First-principles data

CaNiSnGe2 [I4mm, #107]
functional: SCAN
remark: doubtful: it includes the strain energy of another functional's geometry
formation energy: -0.44 eV per atom

LaCoInGaBi [Pmm2, #25], SL with (m, n) = (2, 2)
functional: r²SCAN
volume: 24.2 Å³ per atom

V2Cu2AlIn [P4/nmm, #129], SL with (m, n) = (2, 2)
functional: PET-OMat-S (machine-learned potential)
bulk modulus: 126 GPa

Ta2WTi [P4/mmm]
functional: RPA@r2SCAN
formation energy: 0.04 eV per atom

Ti2AgAu [P2/m, #10], SL with (m, n) = (2, 2)
functional: DFT-LDA
remark: doubtful: the result may owe much to the strain of another method's geometry
largest spin moment on one atom: 0.565 μB

rutile niobium dioxide
functional: DFT-LDA
density of states within about 0.4 eV of the Fermi level: 0.466 states/eV per atom

YErPd2As2P2 [P4mm, #99], SL with (m, n) = (1, 1)
functional: PBEsol+U
remark: doubtful
density of states within about 0.4 eV of the Fermi level: 0.689 states/eV per atom
spin polarisation near the Fermi level: -4.39 %

Hf2Ga [I4/mcm]
functional: GGA-PBEsol
formation energy: -0.42 eV per atom